Simulation summary

| Formula | Space group | Case | Functional | Remark | Result |
|---|---|---|---|---|---|
| ZrAu | P4/mmm | Pt substituting for Au, 1 in 16 | r2SCAN | - | electronic density of states near the Fermi level (within about 0.4 eV) 0.965 states/eV per atom |
| K₂LaO₆At | Fm-3m, no. 225 | - | LAK | doubtful | hole effective mass mh* harmonically averaged over directions 2.255 mₑ |
| Fe6Co2N | I4/mmm | (101) surface, 16.5 Å film | PBEsol | - | workfunction 4.92 eV |
| Nb₂CoSi₂ (010) surface | C2/m, no. 12 | t_film = 3.7 Å | PBEsol | - | electronic density of states near the Fermi level (within about 0.2 eV) 0.912 states/eV per atom |
| Sn₃Ge₁₃ | Cm, no. 8 | neutral Sn-site vacancy (site 3 of 3), in the tin-rich limit, using a cell of 48 atoms | LDA | doubtful: it includes the strain energy of another functional's geometry | formation enthalpy 1.48 eV |
| Hf₂Co₄Ga₃ | C2/m, no. 12 | - | PET-OMat-S (machine-learned potential) | - | V/N 14.1 A^3/atom |
| GeSi₄O₁₀ | F222, no. 22 | neutral O-site vacancy (site 1 of 3), supercell size: 30 atoms, reference: pure elements | PBEsol | doubtful: two programs disagree under PBEsol | formation enthalpy 4.29 eV |
| LiSnPbCl₅ | P1, no. 1 | - | PBEsol | - | calculated Eg 2.65 eV |